Simulation summary

* NiAs-type MgTe (P63/mmc, #194): MS-B86bl (remark: doubtful: it includes the strain energy of another functional's geometry) energy relative to the P-3m1 phase -7.28 meV/atom